Calculated properties

Ga₆As₂PSb₃ in P31m by r2SCAN+rVV10 (remark: doubtful: it includes the strain energy of another functional's geometry) → E_mix (ref. Ga₂AsSb and Ga₂PSb, both P3m1) -1.564 meV per atom